Crystal & Symmetry & Method & Remark & Result \\
\hline
GeSi5N8 & Pm & r2SCAN meta-GGA & - & shortest center-to-vertex distance in the Si coordination polyhedron 1.712 Å; maximum first-shell Si–neighbour separation r_max 1.754 Å \\
CsLuS2O8 & C2/m & PBE+D3 & doubtful: it includes the strain energy of another functional's geometry & formation energy per atom -2.12 eV/atom \\